- hexagonal GaN, pair made of a H interstitial defect and an As dopant on a N site, charge 0, spin 1/2, about Cs symmetry, nucleus: Ga with 1 H at 1.82 Å and 3 N at 1.96 to 1.97 Å, with the most spin: r2SCAN on HSE06 geometries (remark: this charge is never the stable one; the isotropic part lacks core polarization; in a test radical the isotropic part was over 25% off the all-electron value) isotropic hyperfine parameter a(⁶⁹Ga) 2322 MHz, anisotropic part (A∥ − a_iso)/2 of the ⁶⁹Ga hyperfine interaction 96.1 MHz